Calculated properties

r2SCAN+rVV10 gives kesterite Ag2ZnGeSe4 a V/N of 24.4 Å^3/atom.
PBEsol against the same mixture predicts that orthorhombic BiCuSeCl2 (No. 62) (compare: mixture) has a formation energy with respect to competing phases (PBEsol) of 37 meV atom⁻¹.